At the N12 level, the (10-11) surface of Ta6Co7 (R-3m) (12.3 Å film) shows a density of states within about 0.2 eV of the Fermi level of 1.289 states/eV per atom.
At the HSE06 level, a SrCuIn₃(100) slab (I4mm, no. 107) (6.7 Å film) shows a density of states within about 0.2 eV of the Fermi level of 0.466 states/eV per atom.
At the PBEsol level, the (100) surface of LaNiBN (P4/nmm) (3.7 Å film) (remark: doubtful) shows a density of states within about 0.2 eV of the Fermi level of 0.563 states/eV per atom.
At the r²SCAN level, a MgIrZn₂(100) slab (I4/mmm, no. 139) (5.7 Å film) (remark: doubtful) shows a density of states within about 0.2 eV of the Fermi level of 0.416 states/eV per atom.
According to HSE03, the (10-10) surface of kotulskite (PdTe) (3.6 Å film) has a density of states within about 0.2 eV of the Fermi level of 0.450 states/eV per atom.
At the PBEsol level, a La₂PtSe(11-20) slab (P6₃/mmc, no. 194) (4.1 Å film) shows a density of states within about 0.2 eV of the Fermi level of 1.378 states/eV per atom.
According to HISS, a Zr₂Ti₂VN₅(110) slab (I4mm, no. 107) (8.7 Å film) has a density of states within about 0.2 eV of the Fermi level of 0.228 states/eV per atom.
At the HSE06 level, an Au₅Ag₂In₃(001) slab (C2/c, no. 15) (5.2 Å film) (remark: doubtful) shows a density of states within about 0.2 eV of the Fermi level of 0.274 states/eV per atom.
According to HSEsol, MgScNi (P4/mmm, no. 123) has a density of states within about 0.2 eV of the Fermi level of 0.495 states/eV per atom.
At the PBEsol+SOC level, a K₂IrBr₆(001) slab (C2/m, no. 12) (5.9 Å film) shows a density of states within about 0.2 eV of the Fermi level of 0.506 states/eV per atom, a largest spin moment on one atom of 0.140 μB and a largest orbital moment on one atom, in size of 0.209 μB.
At the r²SCAN level, the (010) surface of NbCoAl (Pnma) (7.7 Å film) shows a density of states within about 0.2 eV of the Fermi level of 0.674 states/eV per atom.
According to r²SCAN, a MoRu(100) slab (C2, no. 5) (10.5 Å film) has a density of states within about 0.2 eV of the Fermi level of 0.992 states/eV per atom.
At the LDA level, Ti2SnN (R3m) shows a density of states within about 0.2 eV of the Fermi level of 0.617 states/eV per atom and a mean Fermi velocity of 3.601 10⁵ m/s.
At the r2SCAN+SOC level, a Ru₃PtGeSi₃(110) slab (P4mm, no. 99) (4.2 Å film) (remark: doubtful) shows a density of states within about 0.2 eV of the Fermi level of 0.502 states/eV per atom.
At the PBEsol level, a HfFeNiSi₂(100) slab (I-4m2, no. 119) (3.7 Å film) (remark: doubtful) shows a density of states within about 0.2 eV of the Fermi level of 0.597 states/eV per atom.
According to PBEsol, CaLa₂Zn (Immm, no. 71) has a density of states within about 0.2 eV of the Fermi level of 0.973 states/eV per atom, a mean Fermi velocity of 3.073 10⁵ m/s, a shear modulus (Hill average) of 18.89 GPa, a Young's modulus (Hill average) of 47.57 GPa, a Poisson's ratio (Hill average) of 0.259 and a longitudinal speed of sound in a polycrystal of 3.298 km/s.
At the v2-sregTM level, a BaPd₄B(001) slab (Pnma, no. 62) (11.9 Å film) shows a density of states within about 0.2 eV of the Fermi level of 0.271 states/eV per atom.
At the HSE06 level, a CaLa₂Pt₂PdSn₃(110) slab (Amm2, no. 38) (7.9 Å film) (remark: doubtful) shows a density of states within about 0.2 eV of the Fermi level of 0.435 states/eV per atom.
According to PBEsol, a HfNb₂Ge(001) slab (Cmcm, no. 63) (8.1 Å film) has a density of states within about 0.2 eV of the Fermi level of 0.929 states/eV per atom.
At the r²SCAN level, a Ba₂ZnAl(11-20) slab (R3m, no. 160) (4.5 Å film) (remark: doubtful) shows a density of states within about 0.2 eV of the Fermi level of 1.102 states/eV per atom.
According to LDA, MoSi3C4 (Cm) has a density of states within about 0.2 eV of the Fermi level of 0.320 states/eV per atom.
At the BEEF-vdW level, a Zr₂Ni₂In(100) slab (Cmmm, no. 65) (7.8 Å film) shows a density of states within about 0.2 eV of the Fermi level of 0.953 states/eV per atom.
At the LDA level, the (001) surface of ZrNiGe (Pnma) (14.6 Å film) shows a density of states within about 0.2 eV of the Fermi level of 0.597 states/eV per atom.
According to PBEsol, a Ta₂Ni₂GeSi(010) slab (Pmc2₁, no. 26) (14.1 Å film) has a density of states within about 0.2 eV of the Fermi level of 0.761 states/eV per atom.
According to vdW-DF, an atomically thin sheet of TiMnSe₄ (C2/m, no. 12) (1 layer) has a density of states within about 0.2 eV of the Fermi level of 0.368 states/eV per atom, a spin polarisation near the Fermi level of 7.99 % and a largest spin moment on one atom of 2.906 μB.
At the rev-vdW-DF2 level, a (100) film of SrAg2GaS4 (about 10 Å thick (on the ordered crystal's own axes)) shows a density of states within about 0.2 eV of the Fermi level of 0.422 states/eV per atom.
According to PBEsol, a VWMoRu(110) slab (F-43m, no. 216) (10.8 Å film) has a density of states within about 0.2 eV of the Fermi level of 0.921 states/eV per atom.
According to BEEF-vdW, Ni₆Zn₂N (Fm-3m, no. 225) has a density of states within about 0.2 eV of the Fermi level of 0.659 states/eV per atom.
At the r²SCAN level, β-ZrSi (Cmcm, no. 63) shows a density of states within about 0.2 eV of the Fermi level of 0.256 states/eV per atom and a mean Fermi velocity of 5.066 10⁵ m/s.
At the LDA level, a (100)-oriented film of Hf₄Se (about 8 Å thick, with Zr for the outermost Hf) shows a density of states within about 0.2 eV of the Fermi level of 1.151 states/eV per atom.
At the rev-vdW-DF2 level, a Ca₂Pd₂Bi(100) slab (P4/mbm, no. 127) (7.8 Å film) (remark: doubtful) shows a density of states within about 0.2 eV of the Fermi level of 0.363 states/eV per atom.
At the r²SCAN level, a Cu₇Al(11-20) slab (R-3m, no. 166) (3.9 Å film) shows a density of states within about 0.2 eV of the Fermi level of 0.342 states/eV per atom.